Calculated properties

crystal & system & method & shortest C-Mo contact [Å] & Bader charge of the C solute [e] & atomic volume of the C solute (Voronoi) [Å³] \\
\hline
interstitial C at the asymmetric 48.9° grain boundary (1 -4 0)/(-10 -2 7) (Σ51) in bcc Mo & site ranked 24 of 123 from the most stable by a learned potential, 0.81 solute atoms per nm² & DFT-r2SCAN & 2.05 & -1.50 & 10.3 \\